First-principles data

We ran r²SCAN+rVV10 on R-3m RbNdSe2(0001) on Pbca ZnAs(001) and found that its work of separation is 0.234 J/m², its shortest distance across is 3.49 Å and its interface dipole is -2.20 eV.
When a film of TaAs(101) on SiSe₂(010), fit 2 is calculated with r²SCAN+rVV10 (remark: this method failed a lab check: work of separation), the work of separation is 0.464 J/m².